crystal & system & functional & remark & reaction energy (each species adsorbed separately) [eV] \\
\hline
Langmuir–Hinshelwood step NH₃* + Cl* → NH₂* + HCl* on the (0001) surface of Ru precovered with 5.9 Cl per nm² & A = 1.02 nm² & rev-vdW-DF2 & not checked against measurements & 1.47 \\
*Ni(PF₃)₃ decomposition to *Ni(PF₃)₂ + *PF₃ over the Ni/Si-terminated (010) facet of NiSi (lattice constants b < a < c) & - & r²SCAN+rVV10//rev-vdW-DF2 & this method puts whole depositions too far uphill; the surface itself rearranges & -0.65 \\
dissociation of adsorbed CH₃OH to adsorbed CH₃ and OH on the Mo(110) surface with CH₂CHCH₂ preadsorbed at a coverage of 2.7 nm⁻² & A = 1.12 nm² & r²SCAN+rVV10//rev-vdW-DF2 & not checked against measurements & -1.93 \\
AlHCl₂* dissociation to AlHCl* + Cl* on the RuAl(110) surface exposing both Al and Ru & - & RPBE//rev-vdW-DF2 & this method puts whole depositions too far uphill & -0.09 \\